Calculated properties

Si4CN4 in Pna21
functional: r2SCAN
volume: 10.6 A^3/atom